Compound & Space group & Theory & Remark & Result & measured \\
\hline
K2Se2O7 & C2, monoclinic & r²SCAN & - & density 2.80 g/cm3; energy above the convex hull of competing phases 43 meV per atom; atomization energy per atom 3.59 eV/atom & - \\
Ru2VSb & Fm-3m & r²SCAN & - & density 10.33 g/cm3; energy above the convex hull of competing phases 72 meV per atom; atomization energy per atom 5.17 eV/atom & - \\
Ni3Ti2ZrAs & Pmmn, orthorhombic & r²SCAN & - & ΔH_f -0.63 eV/atom & - \\
IrRuO3 & P2/m, monoclinic & r²SCAN & - & density 10.35 g/cm3; energy above the convex hull of competing phases 80 meV per atom; atomization energy per atom 5.32 eV/atom; D(E_F) 0.48 per eV per atom & - \\
defect chalcopyrite zinc thiogallate & I-4, tetragonal & r²SCAN & - & B_0 51 GPa & - \\
KMnF6 & R-3 & r²SCAN & the crystal is unstable & energy required to liberate one F2 molecule -0.08 eV per molecule & - \\
CaAl2Se4 & R-3m & r²SCAN & - & mean atomic volume 26.4 Å^3/atom & - \\
Fe3B4 & Immm, orthorhombic & r²SCAN & - & B_0 265 GPa & - \\
V3Mn20C6 & I4/mmm & r²SCAN & - & ΔH_f -0.01 eV/atom & - \\
RuCaSiO5 & C2/c, monoclinic & HSE06 & - & calculated band gap 1.82 eV & - \\
NiY2CaO5 & Pnma, orthorhombic & r2SCAN+U & - & density 4.95 g/cm3 & - \\
NbTaC2 & P63/mmc, hexagonal & r²SCAN & - & net magnetization 0.00 μ_B/atom & - \\
Nb4Ta19MnS16 & Pm, monoclinic & LDA & - & maximum magnetic moment on an individual atom 1.62 Bohr magnetons; magnetization 0.00 T; abs(P(E_F)) 0.00 %; energetic preference for ferromagnetism over the lowest-lying alternative ordering -8 meV per magnetic atom & - \\
Hg2GeTe4 & I-4 & r2SCAN+rVV10 & - & mean atomic volume 32.6 Å^3/atom & - \\
Al2SrBa2N4 & P-1, triclinic & r²SCAN & - & ΔH_f -1.14 eV/atom & - \\
CuIr3Hf4 & Pm, monoclinic & r²SCAN & - & calculated band gap 0.00 eV & - \\
OsFeCd2O6 & P21/c, monoclinic & r2SCAN+U & the magnetic order is undecided & net magnetization 0.00 μ_B/atom & - \\
Cu3Mo & Fm-3m, cubic & r²SCAN & - & ΔH_f 0.36 eV/atom & - \\
W4Ge3 & P63/mmc, hexagonal & r²SCAN & - & net magnetization 0.00 μ_B/atom & - \\
MoNb2Te4 & P-1, triclinic & r2SCAN+rVV10 & - & net magnetization 0.00 μ_B/atom & - \\
Al3Co2FeMn & I4mm, tetragonal & r²SCAN & - & ΔH_f -0.35 eV/atom & - \\
Cu2PtRuO5 & P2/m & r²SCAN & - & ΔH_f -0.80 eV/atom & - \\
BNO4(1 3 0) & Pbcm, orthorhombic & r2SCAN+rVV10 & - & surface energy 0.16 J/m^2 & - \\
Pt3Ge2(2 0 1) & Pnma, orthorhombic & r²SCAN & - & E_vac − E_F 4.99 eV & - \\
MoAu2PtO6 & P2/c, monoclinic & r²SCAN & - & ΔH_f -0.97 eV/atom & - \\
HfNiTe4 & P2/m, monoclinic & r2SCAN+rVV10 & - & calculated band gap 0.00 eV & - \\
Fe3N3H2 & P1, triclinic & r²SCAN & - & maximum magnetic moment on an individual atom 3.25 Bohr magnetons; magnetization 0.00 T; energetic preference for ferromagnetism over the lowest-lying alternative ordering -301.9 meV per magnetic atom & - \\
scandium monosilicide & Cmcm, orthorhombic & r²SCAN & - & density 3.19 g/cm3; energy above the convex hull of competing phases 107 meV per atom; atomization energy per atom 5.11 eV/atom; D(E_F) 0.50 per eV per atom & ScSi (CrB type, Cmcm): density 3.36 g/cm³ \\
Sb2Si3S6 & P-1 & r2SCAN+rVV10 & - & net magnetization 0.00 μ_B/atom & - \\
stannite-type copper magnesium tin sulfide & - & HSE06 & - & calculated band gap 1.51 eV & band gap 1.6 eV \\
FeSiAsTe & P1, triclinic & r²SCAN & - & mean atomic volume 23.9 Å^3/atom & - \\
Sn3O5Te & P21, monoclinic & r2SCAN+rVV10 & - & ΔH_f -1.63 eV/atom & - \\